Task: estimate the DFT-PBEsol result for elemental manganese (111) in Fm-3m (6.1 Å film) (remark: doubtful).
Answer: density of states within about 0.2 eV of the Fermi level 1.713 states/eV per atom

Task: estimate the DFT (r2SCAN) result for corundum-type gallium sesquioxide (0001) (9.1 Å film) (remark: doubtful: it includes the strain energy of another functional's geometry).
Answer: surface energy 1.36 J/m2

Task: estimate the SevenNet-l3i5 (machine-learned potential) result for GaMgN in P4/nmm (remark: without LO-TO splitting).
Answer: top optical phonon 430 cm-1

Q: What does DFT-PBEsol give for Pb substituting for Sn in Sr2HfSnO6 in I4/m (1 in 4)?
A: The lattice constant a is 5.718 Å, the lattice constant c is 8.272 Å, the mean distance from the doped site to its 6 nearest neighbours is 2.129 Å and the change in volume per atom is 1.211 %.

Task: estimate the DFT-PBE result for ordered In0.75Ga0.25Sb (010) in Cm (9.2 Å film).
Answer: surface energy 0.35 J/m2

Q: What does DFT (LDA) give for an isolated sheet of TiSSe in P-3m1 (1 layer)?
A: The computed band gap is 0.40 eV.

Task: estimate the PBE+D3(BJ) result for a sheet of TaTe2 in P63/mmc (1 layer).
Answer: cleavage energy 0.69 J/m2

Task: estimate the PBE+D4+SOC result for aluminium antimonide (100) in Cmcm (5.5 Å film) (remark: doubtful: it includes the strain energy of another functional's geometry).
Answer: surface energy 0.56 J/m2